## gaseous arsenic trichloride (AsCl3), As atom (bonded to 3 Cl), gas phase, single molecule
HSE06 ΔSCF on r2SCAN+rVV10 geometries results
remark: its lab check passed, but lacked some of these elements
As 3d5/2 binding energy shift relative to As bonded to 3 H in gas-phase AsH3: 2.66 eV